{"formula": "intermetallic Pt₇Sn₃ (100)", "sg": "#12", "case": "film 15.2 angstroms in thickness", "xc": "r²SCAN+SOC", "surface formation energy [J/m^2]": 0.95}
{"formula": "Pd4Cu3In2", "sg": "C2/m", "case": "(010) surface, 4.0 Å film", "xc": "HISS", "remark": "doubtful: it includes the strain energy of another functional's geometry", "surface formation energy [J/m^2]": 1.35}
{"formula": "intermetallic LaInAl (112̄0)", "sg": "#187", "case": "film 11.9 angstroms in thickness", "xc": "AM05", "remark": "doubtful: it includes the strain energy of another functional's geometry", "surface formation energy [J/m^2]": 1.11}
{"formula": "Al2CO", "sg": "I-42d", "case": "(110) surface, 6.2 Å film", "xc": "GAM", "surface formation energy [J/m^2]": 1.40}
{"formula": "Ir4Rh", "sg": "I4/m", "case": "(110) surface, 12.8 Å film", "xc": "PET-OMAD-S (machine-learned potential)", "surface formation energy [J/m^2]": 3.39}
{"formula": "Cd₃Zn₂Te₅ (cadmium zinc telluride)", "sg": "#119", "case": "(100) surface, film 4.5 angstroms in thickness", "xc": "HISS", "remark": "doubtful: it includes the strain energy of another functional's geometry", "surface formation energy [J/m^2]": 0.23}
{"formula": "Bi₃AgO₄Br₂ (110)", "sg": "#38", "case": "film 3.9 angstroms in thickness", "xc": "HSE12", "remark": "doubtful: it includes the strain energy of another functional's geometry", "surface formation energy [J/m^2]": 0.41}
{"formula": "Pb6Se5Te", "sg": "P-3m1", "case": "(10-10) surface, 11.3 Å film", "xc": "rSCAN", "remark": "doubtful: it includes the strain energy of another functional's geometry", "surface formation energy [J/m^2]": 0.40}
{"formula": "intermetallic TiTaIr₂ (110)", "sg": "#123", "case": "film 6.1 angstroms in thickness", "xc": "LDA", "remark": "doubtful: it includes the strain energy of another functional's geometry", "surface formation energy [J/m^2]": 2.92}
{"formula": "ZrPdGe (zirconium palladium germanide)", "sg": "#62", "case": "(001) surface, film 3.8 angstroms in thickness", "xc": "PET-OMat-S (machine-learned potential)", "surface formation energy [J/m^2]": 1.74}
{"formula": "TaNbW4", "sg": "P-3m1", "case": "(11-20) surface, 9.0 Å film", "xc": "optPBE-vdW", "remark": "doubtful: it includes the strain energy of another functional's geometry", "surface formation energy [J/m^2]": 3.02}
{"formula": "double perovskite NiMnLa₂O₆ (010)", "sg": "#14", "case": "film 8.1 angstroms in thickness", "xc": "PBEsol", "surface formation energy [J/m^2]": 1.32}
{"formula": "Li₂O (lithium oxide)", "sg": "#136", "case": "(100) surface, film 10.7 angstroms in thickness", "xc": "PBEsol", "surface formation energy [J/m^2]": 0.90}
{"formula": "intermetallic NbPd₂ (110)", "sg": "#139", "case": "film 9.4 angstroms in thickness", "xc": "optB88-vdW", "remark": "doubtful: it includes the strain energy of another functional's geometry", "surface formation energy [J/m^2]": 1.89}
{"formula": "SrAu2SnS4", "sg": "I222", "case": "(100) surface, 9.7 Å film", "xc": "PBEsol", "surface formation energy [J/m^2]": 0.55}
{"formula": "intermetallic Mg₅AgIn₄ (110)", "sg": "#123", "case": "film 9.2 angstroms in thickness", "xc": "HSE06", "remark": "doubtful: it includes the strain energy of another functional's geometry", "surface formation energy [J/m^2]": 0.65}
{"formula": "intermetallic Ca₃Ni₂Ga₃ (010)", "sg": "#12", "case": "film 10.2 angstroms in thickness", "xc": "r2SCAN", "surface formation energy [J/m^2]": 1.28}
{"formula": "In₃PAs₂ (100)", "sg": "#44", "case": "film 8.5 angstroms in thickness", "xc": "LAK", "remark": "doubtful: it includes the strain energy of another functional's geometry", "surface formation energy [J/m^2]": 0.61}
{"formula": "TiVGe (titanium vanadium germanide)", "sg": "#139", "case": "(001) surface, film 20.8 angstroms in thickness", "xc": "r²SCAN+D3(BJ)", "surface formation energy [J/m^2]": 2.21}
{"formula": "intermetallic NbRh₂Al₃ (110)", "sg": "#123", "case": "film 4.2 angstroms in thickness", "xc": "r2SCAN", "surface formation energy [J/m^2]": 1.94}
{"formula": "Y₃Si (yttrium silicide)", "sg": "#62", "case": "(010) surface, film 13.6 angstroms in thickness", "xc": "LDA", "remark": "doubtful: it includes the strain energy of another functional's geometry", "surface formation energy [J/m^2]": 1.30}
{"formula": "intermetallic IrPdCuGa (110)", "sg": "#216", "case": "film 8.4 angstroms in thickness", "xc": "r²SCAN+SOC", "remark": "doubtful: it includes the strain energy of another functional's geometry", "surface formation energy [J/m^2]": 1.75}
{"formula": "Rb₂NaMnH₆ (rubidium sodium manganese hydride)", "sg": "#164", "case": "(112̄0) surface, film 5.9 angstroms in thickness", "xc": "MACE-MPA-0+D3(BJ) (machine-learned potential)", "surface formation energy [J/m^2]": 0.32}
{"formula": "CuHgO₂ (copper mercury oxide)", "sg": "#12", "case": "(010) surface, film 6.0 angstroms in thickness", "xc": "MACE-MPA-0 (machine-learned potential)", "surface formation energy [J/m^2]": 0.99}
{"formula": "Ag8Al", "sg": "I4/mmm", "case": "(100) surface, 8.5 Å film", "xc": "HSE06", "remark": "doubtful: it includes the strain energy of another functional's geometry", "surface formation energy [J/m^2]": 0.94}
{"formula": "intermetallic Ca₄IrPt (001)", "sg": "#15", "case": "film 5.2 angstroms in thickness", "xc": "PBEsol", "surface formation energy [J/m^2]": 0.54}
{"formula": "intermetallic CaPd₃Au₂ (0001)", "sg": "#166", "case": "film 14.0 angstroms in thickness", "xc": "AM05", "remark": "doubtful: it includes the strain energy of another functional's geometry", "surface formation energy [J/m^2]": 1.19}
{"formula": "Sc₄SbTe₃ (100)", "sg": "#139", "case": "film 14.5 angstroms in thickness", "xc": "r²SCAN+SOC", "remark": "doubtful: it includes the strain energy of another functional's geometry", "surface formation energy [J/m^2]": 0.39}
{"formula": "RbLaS₂ (rubidium lanthanum sulfide)", "sg": "#166", "case": "(112̄0) surface, film 4.3 angstroms in thickness", "xc": "CHGNet 0.3.0+D3(BJ) (machine-learned potential)", "surface formation energy [J/m^2]": 0.56}
{"formula": "Fr2Te3", "sg": "Cmc21", "case": "(110) surface, 20.8 Å film", "xc": "HSE12", "remark": "doubtful: it includes the strain energy of another functional's geometry", "surface formation energy [J/m^2]": 0.10}
{"formula": "intermetallic Mn₂NiAl₃ (110)", "sg": "#123", "case": "film 7.8 angstroms in thickness", "xc": "HSE06", "remark": "doubtful: it includes the strain energy of another functional's geometry", "surface formation energy [J/m^2]": 1.35}
{"formula": "BaSrCdAs₂ (barium strontium cadmium arsenide)", "sg": "#36", "case": "(100) surface, film 6.7 angstroms in thickness", "xc": "PET-OMat-S (machine-learned potential)", "surface formation energy [J/m^2]": 0.71}